First-principles data

the gas-phase dissociative electron attachment e⁻ + MePO3H2 → CH3PO2OH + H⁻, parent molecule: methylphosphonic acid | CCSD(T)//ωB97X-D3(BJ) (remark: not checked against measurements) | thermochemical threshold at 0 K 4.19 eV
electron-induced heterolysis GeF₂(NH₂)₂ → GeF₂(NH₂)⁺ + NH₂⁻ in the gas phase | ωB97M-V//ωB97X-D3(BJ) (remark: not checked against measurements) | thermochemical threshold at 0 K 11.61 eV
SeF₅ + F⁻ channel of DEA to gaseous SeF₆ | PBE0-D3(BJ)//ωB97X-D3(BJ) (remark: not checked against measurements) | thermochemical threshold at 0 K 0.26 eV
Si(OH)₂ + F⁻ channel of DEA to gaseous SiF(OH)₂ | ωB97M-V//ωB97X-D3(BJ) (remark: not checked against measurements) | thermochemical threshold at 0 K 1.03 eV
gas-phase ion-pair formation e⁻ + Sb(OEt) → Sb⁻ + OEt⁺ (rearranged) + e⁻ | B2GP-PLYP-D3(BJ)//ωB97X-D3(BJ) (remark: not checked against measurements) | thermochemical threshold at 0 K 7.84 eV
the gas-phase dissociative electron attachment e⁻ + SiF2Cl2 → SiF2Cl⁻ + Cl | PBE0-D3(BJ)//ωB97X-D3(BJ) (remark: not checked against measurements) | thermochemical threshold at 0 K 2.28 eV
gas-phase reaction e + GeH₂Br₂ → GeH₂Br + Br⁺ + 2e | CCSD(T)//ωB97X-D3(BJ) (remark: not checked against measurements) | thermochemical threshold at 0 K 15.10 eV
gas-phase dissociative ionization e⁻ + SiMe3(vinyl) → SiMe2(vinyl) + CH3⁺ + 2 e⁻ | PBE0-D3(BJ)//ωB97X-D3(BJ) (remark: not checked against measurements) | thermochemical threshold at 0 K 13.68 eV